First-principles data

Compound	Symmetry	Theory	Result
CsRbAl2Br8	R-3	r2SCAN+rVV10	mean energy of the filled bromine 4p states measured from the valence band edge -1.10 eV
KNa2SbBr6	R3	r2SCAN+rVV10	mean energy of the filled bromine 4p states measured from the valence band edge -1.60 eV
cubic Co4SnSe8	No. 216	r2SCAN	mean energy of the filled selenium 4p states measured from the valence band edge -3.24 eV
monoclinic K2NaLaBr6	No. 14	r2SCAN+rVV10	mean energy of the filled bromine 4p states measured from the valence band edge -0.78 eV
rhombohedral Y9InSi3S21	No. 146	r2SCAN	mean energy of the filled sulfur 3p states measured from the valence band edge -2.22 eV
monoclinic Cs2KUTe4	No. 10	r2SCAN+rVV10	mean energy of the filled uranium 5f states measured from the valence band edge -0.86 eV; number of electrons in occupied 5s states per Te atom 1.7; mean energy of the filled tellurium 5s states measured from the valence band edge -9.97 eV; number of electrons in occupied 5p states per Te atom 4.7; mean energy of the filled tellurium 5p states measured from the valence band edge -1.39 eV
monoclinic CsPHSe3	No. 12	r2SCAN+rVV10	mean energy of the filled selenium 4p states measured from the valence band edge -2.17 eV
Rb2SrPbBr6	P21/c	r2SCAN+rVV10	mean energy of the filled bromine 4p states measured from the valence band edge -1.24 eV
BaPbGeS4	P21/m	r2SCAN+rVV10	mean energy of the filled germanium 4s states measured from the valence band edge -9.92 eV; number of electrons in occupied 4p states per Ge atom 2.2; number of electrons in occupied 3p states per S atom 4.8; mean energy of the filled sulfur 3p states measured from the valence band edge -1.78 eV
Fr2TeBr4Cl2	I4/mmm	r2SCAN+rVV10	mean energy of the filled chlorine 3p states measured from the valence band edge -2.20 eV
hexagonal Ce3FeInS7	No. 173	r2SCAN	mean energy of the filled indium 5s states measured from the valence band edge -7.54 eV; number of electrons in occupied 5p states per In atom 1.5; number of electrons in occupied 3p states per S atom 4.7; mean energy of the filled sulfur 3p states measured from the valence band edge -3.28 eV
CuSnSbSe3	P21/m	r2SCAN+rVV10	mean energy of the filled antimony 5s states measured from the valence band edge -8.81 eV; number of electrons in occupied 5p states per Sb atom 2.5; number of electrons in occupied 4p states per Se atom 4.6; mean energy of the filled selenium 4p states measured from the valence band edge -3.33 eV
monoclinic CmSeBr	No. 14	r2SCAN+rVV10	mean energy of the filled bromine 4p states measured from the valence band edge -2.96 eV
stannite-type Cu2HgSiTe4	-	r2SCAN+rVV10	mean energy of the filled tellurium 5s states measured from the valence band edge -11.85 eV; number of electrons in occupied 5p states per Te atom 4.5; mean energy of the filled tellurium 5p states measured from the valence band edge -3.36 eV
orthorhombic KLiThS3	No. 63	r2SCAN+rVV10	mean energy of the filled sulfur 3p states measured from the valence band edge -1.18 eV
GeAsTe	Pnna	r2SCAN+rVV10	mean energy of the filled arsenic 4p states measured from the valence band edge -2.82 eV; number of electrons in occupied 5s states per Te atom 1.8; mean energy of the filled tellurium 5s states measured from the valence band edge -10.57 eV; number of electrons in occupied 5p states per Te atom 4.2; mean energy of the filled tellurium 5p states measured from the valence band edge -2.15 eV
monoclinic C2H3KS3	No. 14	r2SCAN+rVV10	mean energy of the filled sulfur 3p states measured from the valence band edge -2.25 eV
monoclinic K2SnTe2S	No. 12	r2SCAN+rVV10	mean energy of the filled tellurium 5s states measured from the valence band edge -10.36 eV; number of electrons in occupied 5p states per Te atom 4.6; mean energy of the filled tellurium 5p states measured from the valence band edge -1.68 eV; number of electrons in occupied 3p states per S atom 5.0; mean energy of the filled sulfur 3p states measured from the valence band edge -1.86 eV
triclinic Cs2ZnP2Se6	No. 2	r2SCAN+rVV10	mean energy of the filled selenium 4p states measured from the valence band edge -1.92 eV
monoclinic C8H5NiS5	No. 4	r2SCAN+rVV10	mean energy of the filled sulfur 3p states measured from the valence band edge -3.89 eV
orthorhombic K2CaPbSb2	No. 72	r2SCAN+rVV10	mean energy of the filled antimony 5s states measured from the valence band edge -8.82 eV; number of electrons in occupied 5p states per Sb atom 4.3; mean energy of the filled antimony 5p states measured from the valence band edge -1.99 eV
monoclinic Sr2MnSnCl8	No. 10	r2SCAN+U+rVV10	mean energy of the filled chlorine 3p states measured from the valence band edge -2.44 eV
orthorhombic Ag2TeS3	No. 36	r2SCAN+rVV10	mean energy of the filled sulfur 3p states measured from the valence band edge -2.98 eV
AgGaS2	Pmn21	r2SCAN	mean energy of the filled sulfur 3p states measured from the valence band edge -4.07 eV